Calculated properties

Q: What does PBEsol give for ordered Ge₀.₁₂₅Si₀.₈₇₅C in P3m1 (+1% [0001] uniaxial strain)?
A: The average volume per atom is 10.6 A^3/atom.

Q: What does PBEsol give for ordered PbGe₀.₅Sn₀.₅ in P4̄m2?
A: The average volume per atom is 34.8 A^3/atom.

Q: What does PET-OMat-S+D3(BJ) (machine-learned potential) give for AgCu₅Cl₆ in P3m1 (-1.5% [112̄0] uniaxial strain)?
A: The average volume per atom is 19.6 A^3/atom.

Q: What does r2SCAN give for In₂GaP₃ in Imm2?
A: The average volume per atom is 23.8 A^3/atom.

Task: estimate the MACE-MPA-0 (machine-learned potential) result for Ca₂Mg₂OF₆ in Pmmn (biaxially strained by -2% in the (001) plane).
Answer: average volume per atom 12.7 A^3/atom

Task: estimate the r2SCAN result for ordered Cd₀.₂Mg₀.₈S in R3m.
Answer: average volume per atom 23.1 A^3/atom

Task: estimate the SevenNet-0 (machine-learned potential) result for LaErPAs in R3m.
Answer: average volume per atom 25.7 A^3/atom

Q: What does PBEsol give for ordered Cd₀.₅Hg₀.₅S in P3m1?
A: The average volume per atom is 25.2 A^3/atom.